{"compound": "C18H4Cl4N4S4", "space_group": "P-1", "method": "r2SCAN+D3(BJ)", "calculated band gap [eV]": 1.29}